Computed values

BiInTeS2 (space group Pm) by DFT (LDA) -> volume 25.8 A^3/atom
Y6MnAs2 (space group P-62m), (10-10)-oriented surface, 13.5 Å slab by DFT-r2SCAN -> average distance from each atom to its closest neighbor 2.974 angstrom, separation of the film's two opposite outermost atomic planes 12.11 angstrom, separation of the closest pair of atoms 2.894 angstrom
Nb2C (space group P-3m1), Si substituting for C, 1 in 9 by DFT-PBEsol -> density of states N(E) averaged over approximately EF ± 0.4 eV 0.547 states/eV per atom
NbNi4P2 (space group P4_2/mnm), (001)-oriented surface, 7.0 Å slab by DFT-PBEsol -> density of states N(E) averaged over approximately EF ± 0.2 eV 0.794 states/eV per atom
LiAuH2 (space group R-3m), (11-20) surface, 4.7 Å film by mTASK -> conduction band minimum below the vacuum level 1.69 eV
Mg4B15Ge (space group P1), closely spaced impurity pair by DFT-HSE06 -> theoretical largest eigenvalue gap in the neighborhood of the Fermi level 0.325 eV, theoretical gap between the highest occupied and lowest unoccupied levels 0.325 eV
HfLi4Hg (space group C2/m) by DFT-PBEsol -> density 6.212 g/cc, average distance from each atom to its closest neighbor 2.808 angstrom, a 12.64 angstrom, unit cell dimension b 2.947 angstrom, lattice parameter c 6.033 angstrom, β angle of the conventional unit cell 104.6 degrees
MgCdS2 (space group P-4m2) by DFT-HSE06 -> Debye temperature (elastic) 277.1 K
VMn2Zn (space group P4/mmm) by DFT-r2SCAN (remark: doubtful; without LO-TO splitting) -> maximum zone-center phonon frequency (no LO-TO splitting) 242 cm⁻¹
VPt3Zn2, (110) surface slab, t_film ≈ 8 Å, surface ∥ parent {110}_tet, Ni replacing the outermost Pt by DFT-r2SCAN -> density of states N(E) averaged over approximately EF ± 0.2 eV 0.593 states/eV per atom, spin polarisation near the Fermi level 11.05 %, largest local spin magnetic moment μ_spin 2.350 Bohr magnetons
Ru2Al3 (space group I4/mmm), Au substitutional on Ru (AuRu), 1 of 18 replaced by DFT-HSE06 (remark: doubtful: it includes the strain energy of another functional's geometry) -> ΔE_sub 0.88 eV
Mg3ZrPd4 (space group P4/mmm), neutral Pd on the Mg site (PdMg) (8-fold site), relative to the pure elements, supercell of 32 atoms by DFT (LDA) (remark: doubtful: it includes the strain energy of another functional's geometry) -> energy of formation 1.08 eV